Computed values

## SrMg4Pd in Pmma
DFT (r2SCAN) results
mean Bader charge (Sr): 1.23 e
mean Bader charge (Mg): 0.72 e
mean Bader charge (Pd): -4.13 e

## GaAgSiSe$_4$ in I$\bar{4}$
r²SCAN+rVV10 results
mean Bader charge (Ag): 0.34 e
mean Bader charge (Ga): 1.07 e
mean Bader charge (Si): 2.19 e
mean Bader charge (Se): -0.90 e